Computed values

formula  space group  case  functional  remark  E<sub>form</sub> [eV]
AgCuIn<sub>2</sub>Se<sub>2</sub>Te<sub>2</sub>  C2, #5  neutral tellurium vacancy, 32-atom host supercell, chemical potentials taken from the elemental phases  PET-MAD-S 1.6 (machine-learned potential)  -  1.98
Ta5VC3  P3m1  neutral Ta vacancy (site 3 of 5), 36-atom cell, from the pure elements  HSE06  doubtful: it includes the strain energy of another functional's geometry  5.49
SrZnB<sub>2</sub>O<sub>5</sub>  C2, #5  neutral interstitial hydrogen atom, 27-atom host supercell, chemical potentials taken from the elemental phases  LDA  doubtful: it includes the strain energy of another functional's geometry  2.22
Zr<sub>4</sub>PdAu  P4/mmm, #123  neutral palladium vacancy, 24-atom host supercell, chemical potentials taken from the elemental phases  GGA-PBEsol  -  2.30
GeSi<sub>6</sub>C  Pmm2, #25  neutral silicon vacancy (site 4 of 6), 32-atom host supercell, chemical potentials taken from the elemental phases  HSE06  doubtful: it includes the strain energy of another functional's geometry  2.85
NbWMo<sub>2</sub>Si<sub>8</sub>  I4/mmm, #139  neutral silicon vacancy (next to 1 Mo, 2 Nb, 5 Si and 2 W), 24-atom host supercell, chemical potentials taken from the elemental phases  HSE06  doubtful: it includes the strain energy of another functional's geometry  3.42
Ba<sub>4</sub>Sn<sub>2</sub>Bi<sub>5</sub>  P-1, #2  neutral tin vacancy, 33-atom host supercell, chemical potentials taken from the elemental phases  HSE06  doubtful: it includes the strain energy of another functional's geometry  0.27
ordered Ta<sub>0.5</sub>Nb<sub>0.5</sub>W<sub>7</sub>  Cmmm, #65  neutral tantalum-on-tungsten antisite (site 4 of 6), 32-atom host supercell, chemical potentials taken from the elemental phases  PET-OMAD-S (machine-learned potential)  -  -0.27
Rb<sub>2</sub>CdSnTe<sub>4</sub>  I-42m, #121  neutral interstitial fluorine atom, 32-atom host supercell, chemical potentials taken from the elemental phases  HSE06  doubtful: it includes the strain energy of another functional's geometry  -1.62
Sr<sub>2</sub>IrAuIn<sub>4</sub>  Amm2, #38  neutral indium vacancy (12-fold site), 32-atom host supercell, chemical potentials taken from the elemental phases  r2SCAN+D3(BJ)+SOC  doubtful: it includes the strain energy of another functional's geometry  1.99
Pb<sub>2</sub>Sn<sub>8</sub>Se<sub>5</sub>Te<sub>5</sub>  P1, #1  neutral tellurium vacancy (site 3 of 5), 40-atom host supercell, chemical potentials taken from the elemental phases  GGA-PBEsol  -  2.06
Ga<sub>3</sub>BP<sub>4</sub>  Amm2, #38  neutral interstitial boron, 32-atom host supercell, chemical potentials taken from the elemental phases  r²SCAN  -  1.63
Ni<sub>5</sub>Ga<sub>2</sub>Sb  I4/mmm, #139  neutral gallium-on-antimony antisite, 32-atom host supercell, chemical potentials taken from the elemental phases  GGA-PBEsol  -  -0.43
Ba<sub>9</sub>In<sub>4</sub>  P-1, #2  neutral barium vacancy (3-fold site), 26-site supercell, μ_In at the In-rich limit  r²SCAN  -  0.57
Sc<sub>5</sub>Ag<sub>4</sub>Al  P4/mmm, #123  neutral scandium-on-silver antisite (14-fold site), 40-atom host supercell, chemical potentials taken from the elemental phases  BEEF-vdW  doubtful: it includes the strain energy of another functional's geometry  1.19
Pt<sub>3</sub>Ag<sub>2</sub>  P1, #1  neutral silver vacancy (site 3 of 4), 30-site supercell, μ_Pt at the Pt-rich limit  GGA-PBEsol  -  1.36
Au<sub>2</sub>Ag<sub>2</sub>In  R3m, #160  neutral silver vacancy (next to 9 Ag and 3 In), 35-atom host supercell, chemical potentials taken from the elemental phases  r²SCAN  -  0.61
Sr2Pt4Ga3Bi  C222  neutral Bi-on-Ga antisite (5-fold site), 30-atom cell, from the pure elements  HSE06  doubtful: it includes the strain energy of another functional's geometry  0.92
NpS  Pm-3m, #221  neutral sulfur vacancy, 32-site supercell, μ_Np at the Np-rich limit  LDA  doubtful: it includes the strain energy of another functional's geometry  2.43
HfRu2FeC  P4/mmm  neutral Hf vacancy, 30-atom cell, from the pure elements  MACE-MPA-0 (machine-learned potential)  -  4.03
NbNi<sub>2</sub>Te<sub>2</sub>Se  P-1, #2  neutral selenium-on-niobium antisite, 36-atom host supercell, chemical potentials taken from the elemental phases  BEEF-vdW  doubtful: it includes the strain energy of another functional's geometry  3.09
Cr<sub>4</sub>Hf<sub>2</sub>Ge<sub>5</sub>  Ibam, #72  neutral hafnium vacancy, 44-atom host supercell, chemical potentials taken from the elemental phases  GGA-PBEsol  doubtful  1.93
RbAuC2  P4/mmm  neutral Rb interstitial, 32-atom cell, from the pure elements  GGA-PBEsol  -  -0.19
Rb<sub>2</sub>ThSnS<sub>4</sub>  P2/m, #10  neutral sulfur vacancy (next to 2 Sn and 1 Th), 32-atom host supercell, chemical potentials taken from the elemental phases  r²SCAN  -  3.78
Y<sub>3</sub>NiIn<sub>3</sub>Si<sub>2</sub>  P31m, #157  neutral yttrium-on-indium antisite, 27-atom host supercell, chemical potentials taken from the elemental phases  r²SCAN  -  0.13
SnSi15  P3m1  neutral Si vacancy (site 11 of 15), 64-atom cell, Sn-rich  r²SCAN  doubtful: the cells may differ in a second way, such as a distortion that only some of them made, so their differences needn't come from the stated change  3.01
Ba<sub>3</sub>Hf<sub>2</sub>ZrO<sub>9</sub>  P-3m1, #164  neutral barium vacancy (site 2 of 2), 45-atom host supercell, chemical potentials taken from the elemental phases  r2SCAN+D3(BJ)-ATM  -  9.76
In<sub>6</sub>PAs<sub>4</sub>Sb  P3m1, #156  neutral indium vacancy (site 2 of 6), 36-atom host supercell, chemical potentials taken from the elemental phases  r²SCAN  -  4.27
Ta5MoN6  P-6  neutral N vacancy, 36-atom cell, from the pure elements  r2SCAN+D3(BJ)  -  2.76
HfVBr<sub>6</sub>  P-31m, #162  neutral interstitial lithium atom, 24-atom host supercell, chemical potentials taken from the elemental phases  MACE-MPA-0+D3(BJ) (machine-learned potential)  -  -1.37
Y8NSe3S3  R-3m  neutral S vacancy, 30-atom cell, from the pure elements  LDA  doubtful: it includes the strain energy of another functional's geometry  5.15
Sc3Rh7P4  C2/m  neutral Rh vacancy (site 2 of 4), 28-atom cell, from the pure elements  GAM  doubtful: it includes the strain energy of another functional's geometry  2.55